When D019 Co3Pt (space group No. 194) is calculated with r²SCAN, the a-axis lattice constant is 5.193 Å and the unit cell dimension c is 4.109 Å.